Compound & Case & Theory & Result \\
\hline
aqueous-phase [Hg(C$_6$H$_5$N$_3$)(OH)(H$_2$O)$_2$]+ & distorted seesaw, singlet, ligand bound by 1 ring N, protonated at ring N; ligand, in any protonation state: benzotriazole & ωB97M-V/SMD//B3LYP-D4 with no outer waters & q$_{IAO}$(Hg) 1.37 e; intrinsic atomic orbital charge on the benzotriazole ligand 0.26 e; average net charge per water ligand from IAO population analysis 0.01 e; intrinsic atomic orbital (IAO) charge of the hydroxo ligand -0.64 e; IAO partial charge of the most positively charged hydrogen atom 0.421 e \\
[Hg(C$_3$H$_4$N$_2$)(H$_2$O)$_5$]2+ cation in aqueous media & distorted octahedral, singlet, ligand bound by 1 ring N, protonated at ring N; ligand, in any protonation state: imidazole & ωB97M-V/SMD//B3LYP-D4 with no outer waters & q$_{IAO}$(Hg) 1.47 e; intrinsic atomic orbital charge on the imidazole ligand 0.25 e; average net charge per water ligand from IAO population analysis 0.06 e; IAO partial charge of the most positively charged hydrogen atom 0.441 e \\